Computed values

We ran MS1 on marcasite FeS2 (Pnnm) (remark: doubtful: it includes the strain energy of another functional's geometry) and found that its formation energy is -0.57 eV/atom. Experiment gives it a formation enthalpy of -169.4 kJ/mol (marcasite, 298 K).

When Sn2Ge6SeS3Te4 (Pm) is calculated with PET-OMat-S (machine-learned potential), the formation energy is -0.18 eV/atom.